First-principles data

We ran HSE06 on the v_{Al}^{×} defect in Y3NiCu2Al3 [P31m] (27-atom cell) and found that its DOS within ~0.4 eV of E_F is 0.544 states/eV per atom.
When the v_{Cr}^{×} defect in ScTaCr4 [F-43m] (24-atom cell) is calculated with PBEsol, the DOS within ~0.4 eV of E_F is 0.945 states/eV per atom.
We ran r²SCAN+SOC on the Ti_{Zr} defect in ZrNi3Ge2 [P6_3/mmc] (1 in 6) and found that its energy of substitution is 0.97 eV.
We ran r²SCAN on Mn5FeCo6 [Cmmm] and found that its ΔH_f is -0.17 eV/atom.
When the RhPt2Ga2 (11-20) surface [P-3m1] (8.2 Å film) is calculated with LDA, the work function is 5.18 eV.
When K2Zn2ScInCl12 [C2] is calculated with HSE06, the calculated band gap is 5.37 eV.
When the Ag_{Nb} defect (site 2 of 2) in monoclinic Nb6C5 (1 in 18) is calculated with r²SCAN, the energy of substitution is 4.57 eV.
We ran DD-r²SCANH on the Sn_{Al} defect (next to 1 As and 3 P) in In2Al2P3As [P3m1] (1 in 8) (remark: doubtful) and found that its calculated largest gap near E_F is 0.656 eV, its net magnetic moment of the simulation cell (spin only) is 0.499 μ_B and its max. atomic spin moment m_s is 0.095 μ_B.
When Sc2C3N6 [R-3c] is calculated with r²SCAN, the cell parameter a is 5.959 Å and the c-axis length is 28.96 Å.
We ran HSE06 on HfSi6C7 [Imm2] and found that its calculated band gap is 1.63 eV.
When the Y3PtAl3Ge2 (10-10) surface [P-62m] (6.0 Å film) is calculated with HSE06 (remark: doubtful: it includes the strain energy of another functional's geometry), the surface energy per unit area is 1.19 J/m².
When the Ni3CuAl2 (1 1 0) surface [P4/mmm] (6.1 Å film) is calculated with r²SCAN, the work function is 4.96 eV.